DFT results

| Compound | Space group | Theory | Computed direct band gap [eV] |
|---|---|---|---|
| Cd4RbAs3 | R-3m | HSE06 | 0.06 |